First-principles data

r2SCANh+SOC run on LaCu5F8 (I-4m2) finished: calculated smallest direct gap = 2.232 eV
PBE0 run on BaMg2O3 (Immm), +1.6% biaxial strain in the (100) plane finished: calculated smallest direct gap = 5.526 eV